DFT results

Task: estimate the r2SCAN+rVV10 result for a surface Ga atom (bonded to 5 O, and to N of the adsorbate; 1.7 Å below the adsorbate-free surface's top heavy atom) beside the adsorbed product of the step O-H* + Zr(NMe2)4 → O-Zr(NMe2)3* + HNMe2 on hydroxylated (010) surface of β-Ga2O3 with OH densities of 5.8 nm⁻² (terminal) and 5.8 nm⁻² (bridging) (coverage 0.73 per nm²) (remark: the product may have lower forms).
Answer: smallest bonded Ga–O distance 1.92 Å, max. Ga-O bond distance 2.13 Å and Ga(surface)-N(adsorbate) bond distance 2.04 Å